DFT results

crystal	symmetry	system	theory	remark	result
β-Ga₂O₃	-	Os_{Ga} defect, charge +1, spin 1, on the Ga site with 6 O at a mean 2.00 Å, about Cs symmetry, nucleus: Ga with 6 O at 1.91 to 2.16 Å, 3.14 Å from the atom with the most spin, mean of 2 alike	r2SCAN on HSE06 geometries	the isotropic part lacks core polarization; in a test radical the isotropic part was over 25% off the all-electron value	⁶⁹Ga isotropic hyperfine coupling 49.8 MHz; ⁶⁹Ga anisotropic hyperfine parameter b (A∥ = a + 2b) 1.49 MHz
wurtzite GaN	P63mc	B on Ga's site next to Mn on Ga's site, charge +1, C1 symmetry, local vibrational mode: the 7th highest of 10, mostly of atoms other than the defect's B, in a phonon gap	DFT (r2SCAN)	its lab check passed, but had no case like this	¹¹B→¹⁰B isotope shift of the harmonic frequency for the defect's B atom 1.2 cm-1; change in harmonic vibrational wavenumber on ¹⁵N labelling of a neighbouring ¹⁴N atom -5.8 cm-1
hydroxylated monoclinic HfO₂(1̄11) surface (terminal OH 2.3 nm⁻², bridging OH 2.3 nm⁻²) after adding HCl at 0.8 nm⁻²	-	recoil ejection of Cl from the surface, individual trajectory of chlorine recoiling perpendicularly outward from the very top of the slab, initial kinetic energy 6.114 eV, 1 Cl–Hf bond to the surface, 0 K, 1.31 nm² cell	r2SCAN molecular dynamics	-	potential energy change ΔV at 10.3 fs along the trajectory 0.69 eV; potential energy change ΔV at 19.3 fs along the trajectory 1.42 eV; potential energy change ΔV at 29.8 fs along the trajectory 2.08 eV; potential energy change ΔV at 40.3 fs along the trajectory 2.56 eV; potential energy change ΔV at 52.3 fs along the trajectory 3.00 eV
first intermediate in the aqueous cleavage of the Ga-O bond of Ga(OH)2(H2O)-OSi(OH)3 (a cluster model of a silicate of Ga) by HF with H3O⁺	-	3 further explicit waters, etchant at 1 mol/L, its parts already together, a path on which the metal first binds the new group; at this point: with the bond whole and a new group other than water on the metal	B3LYP-D4/C-PCM	-	bond angle between the newly attached and departing groups 179 degrees
reaction Ir(MeCp)(chd)* → Ir(chd)* + (MeCp)* on Ir(211) precovered with 1.6 (MeCp) per nm²	-	1.82 nm² cell, chd: 1,3-cyclohexadiene	rev-vdW-DF2	this method missed its lab check on clean surfaces' barriers; an adsorbate's ring lies on the surface, and has nearly left its metal	ETS − EIS, with the adsorbed reactant as initial state 0.51 eV
clean low-quartz SiO₂(0001) terminated by siloxane bridges	-	band of the symmetric C-H stretch of CH3 bonded to Si (3 modes per cell) at the reacting site after the step SiMe3(NMe2) → SiMe3* + NMe2*, supercell cross-section 1.4 nm²	DFT (PBEsol)	not checked against measurements; the product may have lower forms	integrated IR absorption intensity per cell, polarised along the surface normal 3.5 km/mol
theta-Al₂O₃	-	nearest-neighbor Hf_{Al}–N_{O} pair, energetically preferred configuration in each charge state	hybrid DFT (HSE06)	the supercell may bias an open shell's anisotropy; not checked against measurements	defect level E(-1/-2) − Ev, hydrostatic strain with ΔV/V₀ = -1.5% 6.322 eV; defect level E(-1/-2) − Ev, hydrostatic strain with ΔV/V₀ = +1.5% 6.249 eV; CTL (-1/-2) referenced to the valence band edge, -2% in-plane biaxial strain on (001) 6.317 eV; CTL (-1/-2) referenced to the valence band edge, +2% in-plane biaxial strain on (001) 6.242 eV; CTL (-1/-2) referenced to the valence band edge at -1% strain, uniaxial loading along [100] 6.315 eV; CTL (-1/-2) referenced to the valence band edge at +1% strain, uniaxial loading along [100] 6.260 eV
gas-phase silylation Hf(N(CH3)2)3Cp + SiH4 → Hf(N(CH3)2)3(SiH3) + CpH	-	-	PW6B95-D3(BJ)//ωB97X-D3(BJ)	not checked against measurements	enthalpy barrier at 298 K with respect to the free reactants on the singlet potential energy surface 228.4 kJ mol⁻¹